Calculated properties

4H-silicon carbide, Sc_Si center, 4H polytype, charge 0, spin 1/2, on the quasi-cubic site of Si, about Cs symmetry, nucleus: Sc with 4 C at 2.10 to 2.16 Å, part of the defect, 2.16 Å from the atom with the most spin
functional: r²SCAN on HSE06 geometries
remark: not checked against measurements
nuclear quadrupole coupling constant of ⁴⁵Sc: -12.7 MHz